First-principles data

Q: What does r2SCAN give for the thallium fluoride Tl<sub>2</sub>F<sub>3</sub> [C2/m, #12]?
A: The mean Bader basin volume V<sub>Bader</sub> of Tl is 25.3 Å3 and the mean Bader basin volume V<sub>Bader</sub> of F is 15.9 Å3.

Q: What does r2SCAN give for the gadolinium tungsten oxide Gd<sub>2</sub>W<sub>2</sub>O<sub>9</sub> [P-1, #2]?
A: The shear modulus of elasticity is 56.9 GPa, the elastic modulus (E) is 147 GPa, the Poisson ratio is 0.29, the D<sub>calc</sub> is 8.37 g/cm^3, the bulk modulus B is 116 GPa and the Ranganathan–Ostoja-Starzewski anisotropy index is 0.31.

Q: What does r2SCAN give for the niobium palladium telluride NbPd<sub>6</sub>Te [P4/mmm, #123]?
A: The mean net atomic charge of Nb from Bader analysis is 1.56 e, the mean net atomic charge of Pd from Bader analysis is -0.27 e and the mean net atomic charge of Te from Bader analysis is 0.08 e.

Q: What does r2SCAN give for Hf<sub>3</sub>Cu<sub>4</sub>Ga<sub>2</sub> intermetallic [C2/m, #12]?
A: The mean Bader basin volume V<sub>Bader</sub> of Hf is 14.5 Å3, the mean Bader basin volume V<sub>Bader</sub> of Cu is 15.8 Å3 and the mean Bader basin volume V<sub>Bader</sub> of Ga is 17.4 Å3.